DFT results

1. Na4Ge2Se5 in P-1, (1 0 0) surface plane, outermost layer a half layer of Na, subsurface Se and Na: r2SCAN+rVV10 outer atoms move out from slab middle (Na) -0.44 Å
2. Pd2Si in Pnma, (1 0 0) surface plane, outermost layer Pd, subsurface Pd and 2 Si: r²SCAN outer atoms move out from slab middle (Pd) -0.42 Å
3. Bi2O2Se in C2/c, (110) surface, ending in Se over Bi: r2SCAN+rVV10 outer atoms move out from slab middle (Se) -0.29 Å
4. Nb2InC MAX phase in P63/mmc, (10-11) surface, ending in half a plane of C over In: r²SCAN outer atoms move out from slab middle (C) -0.27 Å